PbCe2Br8 [C2/m] was studied in r²SCAN+rVV10 shifted to the HSE06 gap, where its absorption threshold for vertical transitions at α = 1 μm⁻¹ equals 4.55 eV, its calculated energy difference ΔE (absorption onset minus band gap) equals 0.92 eV, its absorption threshold for vertical transitions at α = 10 μm⁻¹ equals 5.74 eV, its α_direct at λ = 589 nm equals 0.00 per μm and its maximum theoretical PV efficiency for a 0.5-micrometer-thick absorber (direct absorption only) equals 0.1 %.

SrMg14FeO16 [Pmmm] was studied in r²SCAN+U shifted to the HSE06 gap, where its absorption threshold for vertical transitions at α = 1 μm⁻¹ equals 4.52 eV, its calculated energy difference ΔE (absorption onset minus band gap) equals 1.49 eV, its absorption threshold for vertical transitions at α = 10 μm⁻¹ equals 5.90 eV, its α_direct at λ = 589 nm equals 0.00 per μm and its maximum theoretical PV efficiency for a 0.5-micrometer-thick absorber (direct absorption only) equals 0.0 %.